α-cristobalite SiO2(101) surface with a single-silanol density of 4.9 nm⁻², reaction O-InMe2* + NH3 → O-InMe(NH2)* + CH4 (co-reactant's ligand exchange; following O-H* + InMe3 → O-InMe2* + CH4; the grafted In is bonded to one O and one OH of the surface), 1.63 nm² cell by rev-vdW-DF2//r²SCAN+rVV10 (remark: not checked against measurements) -> energy of adsorption before reaction, with negative values for bound states -0.78 eV, E(separated products) − E(separated reactants) -0.60 eV, reaction energy ΔE, separated reactants → separated products, at the most favorable site found -0.65 eV, reaction energy excluding product desorption (separated reactants to adsorbed products) -0.74 eV, energy cost of desorbing the gaseous product from the surface 0.14 eV
Cl-covered Si(111), reaction P(SiH3)3(g) + Cl* → P(SiH3)2* + SiH3Cl(g) (exchange with a surface group; the two bonds swap partners) at a surface Si atom, 1.15 nm² cell by HSE06-D3(BJ)//r²SCAN+rVV10 with a ωB97M-V cluster correction (remark: not checked against measurements) -> energy change on reactant adsorption (adsorbed minus separated) -0.42 eV, net energy change from isolated reactants to isolated products 0.47 eV, energy change on going from infinitely separated reactants to surface-bound products, before any desorb 0.19 eV, ΔE for desorption of the volatile product 0.29 eV